When an isolated neutral P–Tc atom pair (lowest electronic state found, head-on collision, by centre-of-mass energy) is calculated with scalar-relativistic ωB97M-V (remark: not checked against measurements), the distance of closest approach at 1 eV is 1.643 Å, the distance of closest approach at 3 eV is 1.580 Å, the distance of closest approach at 10 eV is 1.442 Å, the distance of closest approach at 30 eV is 1.252 Å, the distance of closest approach at 100 eV is 1.006 Å and the distance of closest approach at 300 eV is 0.773 Å. We ran scalar-relativistic Hartree-Fock on an isolated pair of neutral Ru and Bi atoms (lowest electronic state found, head-on collision, by centre-of-mass energy) (remark: not checked against measurements; lacks spin-orbit coupling, which matters here) and found that its distance of closest approach at 1 eV is 2.330 Å, its distance of closest approach at 3 eV is 2.132 Å, its distance of closest approach at 10 eV is 1.863 Å, its distance of closest approach at 30 eV is 1.592 Å and its distance of closest approach at 100 eV is 1.284 Å.